DFT results

HSE06 gives AuTlI2Br2 [C2/c] (remark: doubtful: it includes the strain energy of another functional's geometry) a formation energy referenced to the C2/m phases of AuTlBr4 and AuTlI4 of -1.444 meV/atom.